First-principles data

Task: estimate the r2SCAN meta-GGA result for the (001) surface of BaTiSiO5 (P21/c).
Answer: ionization potential 6.19 eV